Simulation summary

unsaturated bond on a Si atom bonded to three N atoms, close to the interface of Si3N4 on GaN(1-100), 5.0 Å from interface 2 on the amorphous Si3N4 side by DFT-HSE06 (remark: one site in one model; one charge is only metastable; this method missed its lab check) → +1/0 CTL relative to the GaN VBM 3.59 eV, +1/-1 CTL relative to the GaN VBM 3.50 eV, 0/-1 CTL relative to the GaN VBM 3.41 eV
(V_O + H) near the interface of polar-oriented GaN with overlying SiO2, amorphous SiO2 on GaN(0001) (Ga face), interface no. 1, 5.8 Å from the interface into the SiO2 by HISS (remark: one site in one model; the same calculation in HSE06 missed its lab check) → +1/-1 CTL relative to the GaN VBM 3.39 eV